Relaxed structures from a DFT study of interstitial O near the interface of SiO2 on the polar faces of 4H-SiC (model 3)

They can include metastable forms and reference structures, such as a clean host or a free molecule. Learned potentials proposed many of the starting structures, and made any amorphous part.

A periodic cell (C182H16O125Si238, charge -2), relaxed in HSE06:
561
Lattice="10.6704 11.089 0 -11.524 11.089 0 -0.2774 0.1456 26.3739" pbc="T T T"
C 4.121 4.503 0.593
C 3.269 7.493 0.593
C 3.682 15.581 0.623
C 2.846 18.568 0.593
C 0.023 0.052 0.728
C 1.95 2.183 0.732
C -0.972 3.016 0.735
C 6.312 6.727 0.743
C -5.589 9.637 0.677
C 5.502 9.658 0.682
C -3.494 11.875 0.672
C 7.6 11.883 0.67
C -6.498 12.615 0.689
C 4.593 12.619 0.717
C -1.398 14.102 0.744
C -4.387 14.858 0.666
C 6.697 14.853 0.694
C 1.152 5.222 0.751
C -1.802 5.968 0.794
C -4.79 6.707 0.775
C 0.333 8.172 0.803
C -2.579 8.976 0.804
C 8.507 8.982 0.819
C -8.692 10.41 0.816
C 2.404 10.415 0.843
C -0.394 11.145 0.76
C 1.524 13.274 0.765
C 0.721 16.31 0.76
C -2.231 17.057 0.803
C -0.097 19.26 0.799
Si -7.815 13.841 1.232
Si 0.726 3.497 1.346
Si -2.252 4.244 1.332
Si 2.864 5.741 1.273
Si -6.088 7.941 1.318
Si 5.01 7.949 1.303
Si -6.916 10.884 1.28
Si 4.178 10.89 1.297
Si -1.761 12.355 1.293
Si 9.341 12.355 1.279
Si -4.792 13.118 1.311
Si 6.302 13.117 1.324
Si 3.278 13.841 1.26
Si -2.681 15.332 1.336
Si -5.673 16.086 1.286
Si 5.412 16.072 1.323
Si 2.431 16.83 1.283
Si -0.106 6.455 1.38
Si -3.069 7.204 1.355
Si 2.025 8.662 1.388
Si -0.87 9.444 1.419
Si -3.916 10.173 1.358
Si 7.172 10.187 1.371
Si 0.292 14.588 1.358
Si -0.537 17.547 1.384
Si -3.499 18.297 1.356
Si 1.6 19.751 1.379
Si -1.299 20.537 1.411
Si -9.911 11.632 1.602
Si 1.191 11.635 1.637
C -7.808 13.852 3.143
C 0.745 3.497 3.231
C -2.246 4.236 3.22
C 2.884 5.73 3.177
C -3.08 7.211 3.234
C -6.092 7.943 3.206
C 5.006 7.948 3.195
C -3.918 10.146 3.209
C 7.16 10.166 3.24
C -6.933 10.887 3.179
C 4.162 10.891 3.206
C -1.8 12.364 3.207
C 9.294 12.365 3.197
C -4.798 13.112 3.182
C 6.294 13.111 3.206
C 3.289 13.852 3.179
C 0.314 14.588 3.243
C -2.676 15.325 3.222
C -5.663 16.09 3.155
C 5.426 16.069 3.205
C 2.454 16.822 3.188
C -3.512 18.309 3.234
C -0.098 6.457 3.257
C 2.039 8.666 3.268
C -0.919 9.423 3.289
C -0.528 17.55 3.261
C 1.612 19.758 3.261
C -1.354 20.515 3.283
C -9.938 11.625 3.374
C 1.183 11.633 3.423
Si 2.464 3.994 3.847
Si -3.523 5.474 3.844
Si 4.584 6.216 3.828
Si -5.21 11.372 3.826
Si 8.009 13.598 3.84
Si 5.004 14.346 3.829
Si -6.086 14.366 3.794
Si 2.024 15.095 3.84
Si -3.955 16.565 3.838
Si 4.152 17.311 3.844
Si 0.307 1.79 3.905
Si -0.53 4.732 3.867
Si 1.613 6.939 3.878
Si -1.371 7.693 3.886
Si -4.374 8.432 3.852
Si 6.719 8.434 3.851
Si -7.355 9.182 3.884
Si 3.741 9.17 3.866
Si -2.222 10.649 3.877
Si 8.876 10.653 3.874
Si 5.869 11.388 3.853
Si -8.206 12.132 3.862
Si 2.911 12.139 3.896
Si -0.126 12.882 3.919
Si -3.1 13.596 3.861
Si -0.969 15.826 3.872
Si 1.18 18.041 3.88
Si -1.803 18.787 3.884
Si 0.336 20.978 3.944
Si 0.765 9.884 3.954
C -6.06 14.443 5.632
C 2.471 3.99 5.738
C -3.52 5.468 5.736
C 4.584 6.237 5.724
C -4.368 8.409 5.742
C 6.719 8.432 5.742
C -5.149 11.311 5.66
C 5.871 11.384 5.742
C -8.305 12.103 5.69
C -3.099 13.597 5.745
C 8.001 13.6 5.736
C 5.011 14.345 5.724
C 2.032 15.092 5.739
C -3.94 16.579 5.732
C 4.159 17.307 5.735
C 0.298 1.789 5.782
C -0.526 4.736 5.757
C 1.614 6.95 5.766
C -1.375 7.691 5.773
C -7.355 9.19 5.766
C 3.739 9.18 5.758
C 0.766 9.899 5.823
C -2.211 10.639 5.766
C 8.863 10.647 5.764
C 2.901 12.137 5.777
C -0.108 12.876 5.793
C -0.955 15.831 5.76
C 1.183 18.044 5.768
C -1.808 18.786 5.771
C 0.317 20.98 5.815
Si 6.293 13.112 6.35
Si -5.657 16.086 6.333
Si 5.436 16.076 6.35
Si 0.775 3.51 6.382
Si -2.232 4.24 6.356
Si 2.891 5.702 6.372
Si -0.092 6.46 6.388
Si -3.089 7.194 6.368
Si 5.011 7.939 6.37
Si -6.09 7.954 6.371
Si -9.044 8.684 6.409
Si 2.043 8.666 6.411
Si -0.949 9.414 6.414
Si -3.93 10.136 6.357
Si 7.155 10.148 6.369
Si 4.17 10.896 6.384
Si -6.905 10.994 6.423
Si -9.933 11.637 6.39
Si 1.181 11.643 6.407
Si -1.827 12.378 6.385
Si 9.28 12.375 6.382
Si -4.89 13.084 6.395
Si -7.713 13.79 6.408
Si 3.31 13.866 6.371
Si 0.325 14.604 6.388
Si -2.672 15.32 6.357
Si 2.459 16.817 6.377
Si -0.523 17.555 6.389
Si -3.515 18.289 6.366
Si -1.383 20.501 6.411
O -6.492 12.632 7.023
C -2.233 4.247 8.237
C 6.293 13.105 8.232
C -2.636 15.355 8.242
C -5.66 16.072 8.235
C 5.436 16.067 8.236
C 0.739 3.517 8.275
C 2.879 5.745 8.267
C -0.089 6.475 8.279
C -3.081 7.199 8.252
C -6.08 7.914 8.263
C 5.011 7.936 8.259
C 2.036 8.681 8.299
C -0.947 9.417 8.305
C -3.938 10.139 8.26
C 7.157 10.14 8.256
C 4.166 10.892 8.265
C -9.922 11.643 8.3
C 1.189 11.643 8.3
C -1.78 12.36 8.263
C 9.285 12.368 8.258
C -4.673 13.14 8.327
C -7.875 13.937 8.336
C 3.307 13.862 8.252
C 0.338 14.604 8.277
C 2.456 16.813 8.268
C -0.516 17.566 8.279
C -3.51 18.294 8.251
C 1.594 19.752 8.302
C -1.382 20.508 8.303
C -6.962 10.787 8.351
Si -6.515 12.627 8.784
Si 6.727 14.84 8.83
Si -0.102 0.059 8.925
Si 2.022 2.296 8.937
Si -0.957 3.005 8.868
Si 4.137 4.504 8.903
Si 1.183 5.236 8.906
Si -1.796 5.978 8.875
Si -4.788 6.706 8.862
Si 6.307 6.704 8.86
Si 3.305 7.443 8.917
Si 0.331 8.194 8.942
Si -2.657 8.918 8.915
Si -5.655 9.637 8.901
Si 5.447 9.655 8.88
Si -8.645 10.383 8.935
Si 2.461 10.403 8.913
Si -0.524 11.145 8.927
Si -3.485 11.873 8.882
Si 7.583 11.869 8.857
Si 4.577 12.626 8.867
Si 1.614 13.373 8.916
Si -1.378 14.091 8.871
Si -4.342 14.851 8.854
Si 3.725 15.58 8.884
Si 0.753 16.33 8.909
Si -2.219 17.071 8.875
Si 2.881 18.532 8.919
Si -0.098 19.282 8.941
Si -3.08 20.003 8.916
C -3.936 3.754 10.694
C -4.777 6.712 10.743
C 7.574 11.858 10.729
C -6.532 12.625 10.748
C -4.359 14.86 10.719
C -5.205 17.809 10.742
C -0.119 0.065 10.842
C -0.952 2.992 10.751
C 4.149 4.504 10.8
C 1.177 5.241 10.812
C -1.776 5.981 10.762
C 3.298 7.437 10.831
C -2.636 8.9 10.834
C -5.642 9.641 10.789
C 5.443 9.652 10.765
C -8.656 10.404 10.833
C 2.456 10.408 10.809
C -0.535 11.153 10.841
C -3.509 11.845 10.755
C 4.566 12.625 10.751
C -9.493 13.374 10.847
C 1.619 13.379 10.826
C -1.376 14.081 10.755
C 3.717 15.58 10.778
C 0.749 16.333 10.811
C -2.203 17.075 10.764
C 2.872 18.524 10.835
C -3.069 19.994 10.831
C 0.34 8.209 10.864
C -0.091 19.299 10.867
Si -2.216 4.247 11.3
Si -5.223 4.987 11.295
Si -4.812 13.107 11.26
Si 6.295 13.111 11.27
Si -2.645 15.339 11.308
Si -5.648 16.08 11.308
Si 0.738 3.515 11.41
Si -3.072 7.157 11.427
Si -6.07 7.92 11.389
Si 5.024 7.919 11.38
Si -3.938 10.134 11.392
Si 7.155 10.138 11.376
Si -6.923 10.904 11.375
Si 4.171 10.892 11.381
Si -9.922 11.649 11.445
Si 1.18 11.65 11.432
Si -1.857 12.38 11.427
Si 9.239 12.383 11.418
Si -7.756 13.862 11.449
Si 0.31 14.607 11.404
Si -3.501 18.248 11.427
Si 2.874 5.704 11.473
Si -0.084 6.477 11.455
Si -9.049 8.701 11.495
Si 2.051 8.698 11.486
Si -0.946 9.438 11.507
Si 3.333 13.871 11.46
Si 2.444 16.796 11.468
Si -0.514 17.571 11.457
Si -1.375 20.529 11.507
C -2.188 4.26 13.124
C -5.242 4.991 13.111
C -4.803 13.09 13.082
C 6.289 13.089 13.079
C -2.609 15.351 13.133
C -5.665 16.087 13.125
C 0.706 3.528 13.294
C -6.067 7.881 13.265
C 5.029 7.887 13.256
C -3.951 10.109 13.269
C 7.141 10.113 13.252
C -6.904 10.886 13.276
C 4.191 10.888 13.266
C -9.921 11.685 13.331
C 1.183 11.685 13.317
C 9.182 12.397 13.347
C 0.286 14.614 13.288
C 2.862 5.685 13.437
C -0.062 6.495 13.378
C -3.068 7.108 13.355
C -9.015 8.726 13.437
C 2.083 8.729 13.426
C -1.908 12.396 13.356
C 3.371 13.877 13.443
C 2.438 16.771 13.433
C -0.486 17.584 13.38
C -3.495 18.2 13.356
C -0.939 9.466 13.473
C -7.728 13.878 13.452
C -1.37 20.556 13.474
Si 0.237 1.804 13.836
Si -2.815 2.66 13.841
Si -4.353 8.353 13.834
Si 6.742 8.354 13.827
Si -5.196 11.429 13.763
Si 5.898 11.426 13.753
Si -0.186 12.892 13.833
Si -3.242 13.749 13.846
Si -0.583 4.769 13.882
Si -3.561 5.269 13.863
Si 4.632 6.145 13.852
Si -8.159 12.119 13.912
Si 2.936 12.119 13.906
Si -5.874 14.393 13.873
Si 5.224 14.395 13.872
Si -1.006 15.858 13.88
Si -3.985 16.357 13.873
Si 4.206 17.231 13.853
Si 2.391 3.919 14.032
Si 1.649 7.004 14.029
Si -1.382 7.689 14.003
Si -7.236 9.168 13.957
Si 3.858 9.166 13.95
Si -2.316 10.666 13.992
Si 8.778 10.668 13.984
Si 1.964 15.01 14.029
Si 1.223 18.091 14.033
Si -1.809 18.779 14.003
Si -10.291 10.001 14.065
Si 0.809 10.001 14.058
C -3.935 3.733 15.086
C -4.357 14.822 15.093
O 0.077 1.883 15.449
O -5.061 11.649 15.384
O 6.014 11.644 15.371
O -0.325 12.962 15.448
O -0.889 4.849 15.518
O 4.845 5.957 15.468
H -1.402 7.659 15.486
O -4.38 8.24 15.461
O 6.711 8.257 15.455
O -8.106 11.935 15.54
O 2.998 11.941 15.532
O -1.294 15.936 15.518
O 4.423 17.019 15.467
H -1.828 18.748 15.486
O -6.858 9.136 15.594
O 4.232 9.144 15.585
O -2.626 10.676 15.632
O 8.454 10.687 15.621
O 2.044 3.646 15.67
O 1.759 7.208 15.671
O -10.093 10.251 15.716
O 1.016 10.257 15.707
O 1.628 14.734 15.667
O 1.336 18.278 15.678
H -3.931 3.726 16.17
H -4.355 14.811 16.177
Si -3.977 11.095 16.44
Si 7.103 11.104 16.429
Si 1.008 2.66 16.506
Si -5.534 8.736 16.477
Si 5.555 8.745 16.473
Si 0.593 13.747 16.507
Si -9.137 11.268 16.584
Si 1.972 11.269 16.581
Si -0.579 4.896 17.099
Si 4.708 6.058 17.058
Si -0.998 15.98 17.099
Si 4.289 17.132 17.059
Si 1.86 6.772 17.222
Si 1.44 17.85 17.231
O -4.785 9.941 17.265
O 6.302 9.951 17.261
O -9.83 12.548 17.326
O 1.285 12.549 17.328
O 7.456 12.297 17.44
O 0.005 3.443 17.507
O 0.593 5.883 17.511
O 3.177 5.898 17.489
O -5.865 7.522 17.494
O 5.223 7.537 17.495
O -3.597 12.268 17.469
O -0.417 14.524 17.504
O 0.175 16.959 17.526
O 2.759 16.979 17.496
O -8.394 10.547 17.814
O 2.721 10.547 17.806
O 5.079 15.936 17.784
O -6.026 15.951 17.78
O -1.76 5.498 18.038
O -2.19 16.592 18.02
O 1.825 7.866 18.415
O 1.4 18.947 18.422
Si 7.167 12.744 18.939
Si -3.915 12.752 18.951
O -4.494 14.258 18.975
O 6.621 14.263 19.011
Si -5.799 15.186 19.178
Si 5.31 15.191 19.194
Si -1.467 6.288 19.449
O -0.579 7.661 19.433
Si -8.526 10.544 19.423
Si 2.591 10.54 19.416
Si -1.893 17.366 19.44
O -1.01 18.742 19.436
O -7.054 14.259 19.611
O 4.054 14.27 19.636
Si 0.92 8.232 19.718
O -4.985 11.772 19.684
O 6.083 11.775 19.668
O 8.567 12.633 19.744
Si 0.491 19.31 19.723
O -9.94 9.831 19.843
O 1.169 9.841 19.834
O -2.529 12.715 19.788
O -7.27 9.637 19.919
O 3.841 9.62 19.909
O -2.92 6.719 19.984
O -3.344 17.775 20.001
O -8.473 12.039 20.062
O 2.651 12.033 20.058
O -5.095 5.232 20.313
O -5.531 16.299 20.314
O -0.701 5.208 20.396
O -1.107 16.268 20.352
O -5.222 7.885 20.491
O 5.88 7.858 20.523
Si -7.68 13.279 20.748
Si -4.32 6.574 20.762
Si 3.427 13.275 20.76
Si -4.746 17.629 20.78
Si -6.321 8.946 21.029
Si 4.783 8.937 21.032
O 1.369 7.643 21.169
O 0.944 18.715 21.172
Si -5.244 11.699 21.292
Si 5.853 11.695 21.28
Si 8.647 12.715 21.349
Si -2.477 12.802 21.394
O -5.512 10.168 21.739
O 5.595 10.164 21.729
O -6.503 12.635 21.655
O 4.604 12.633 21.67
O -8.594 14.165 21.734
O -1.589 3.104 21.762
Si -0.737 4.46 21.825
O 2.5 14.142 21.751
O -2.117 14.302 21.829
Si -1.164 15.599 21.818
O 7.181 12.331 21.947
O -7.276 8.129 22.031
O 3.815 8.153 22.046
O 9.675 11.65 21.973
O -1.405 11.78 22.02
O -3.929 12.346 21.975
O 2.8 5.724 22.092
O 2.37 16.786 22.091
O -3.983 6.4 22.335
Si 2.473 7.298 22.305
Si 2.054 18.364 22.3
O 0.713 4.169 22.442
O 0.272 15.231 22.426
O -4.409 17.426 22.352
Si 2.313 4.274 22.62
Si 1.871 15.343 22.625
O -1.521 5.417 22.833
O -1.857 16.686 22.77
O 8.79 9.56 23.272
O -2.351 9.673 23.269
Si -2.876 5.998 23.43
Si 9.498 11.007 23.439
Si -3.27 17.046 23.424
Si -1.601 11.095 23.465
O 2.018 7.625 23.858
O 1.616 18.674 23.862
O -11.227 11.042 24.102
O -0.133 11.063 24.131
O 2.735 4.197 24.192
O -2.372 7.295 24.224
O 2.264 15.273 24.206
O -2.947 18.317 24.343
Si -3.004 8.74 24.42
O 8.563 11.853 24.433
O -3.697 15.898 24.443
Si -3.478 19.809 24.439
O -3.468 5.021 24.538
O -4.604 8.588 24.549
O 6.438 8.688 24.503
O -2.509 11.958 24.471
O 4.807 15.122 24.646
O -6.219 15.293 24.597
O -7.099 9.066 24.683
O 3.95 9.136 24.697
O -5.11 11.056 24.666
O 5.909 11.166 24.689
O -4.48 13.479 24.673
O 6.814 13.569 24.667
O 4.061 6.43 24.755
O 3.656 17.455 24.768
Si 3.926 4.847 25.11
Si -7.909 7.703 25.064
Si 3.162 7.754 25.063
Si 3.473 15.878 25.131
Si -5.687 9.638 25.21
Si 5.368 9.717 25.204
Si -3.949 12.073 25.205
Si 7.16 12.098 25.194
Si -4.763 14.954 25.194
Si 6.306 14.971 25.224
Si -10.71 11.485 25.56
Si 0.389 11.493 25.59
O 1.352 1.967 25.704
O 0.937 13.06 25.737
O -2.506 9.396 25.796
O 8.541 9.397 25.805
O -9.363 10.55 25.781
O 1.736 10.558 25.808
H -1.215 3.187 26.012
H 0.819 5.361 26.028
H 6.059 6.895 26.023
H -6.766 12.742 25.966
H 4.317 12.749 25.993
H -1.639 14.271 26.021
H 0.389 16.447 26.037
H -2.043 6.13 26.079
H -5.048 6.848 26.055
H 0.056 8.33 26.08
H -2.476 17.218 26.089
H -0.377 19.414 26.076
